First-principles data

crystal; system; theory; remark; single-atom spring constant k_max along the stiffest direction with all other atoms clamped [eV/Å²]; on-site force constant along the intermediate principal axis (all other atoms fixed) [eV/Å²]; smallest eigenvalue of the on-site force-constant matrix with all other atoms held fixed [eV/Å²]
zinc-blende indium(III) phosphide; B-H pair (B_{In}–H_{i}), charge -1, C3v symmetry, atom: the defect's B, with 1 H and 3 P as neighbours; r2SCAN meta-GGA; the defect has a further local mode, which wasn't calculated; 23.7; 10.1; 10.1